Calculated properties

Calculations on orthorhombic ordered Sn0.75Ge0.25O2 (space group Pmmm) (+1% equibiaxial strain in (010)) with GGA-PBEsol yield an average volume per atom of 11.7 Å3/atom. Calculations on rock-salt yttrium monoselenide (space group Fm-3m) with PBEsol+SOC yield an average DOS within approximately ±0.2 eV of the Fermi level of 0.517 states/eV per atom and a mean Fermi speed of 8.137 10⁵ m/s.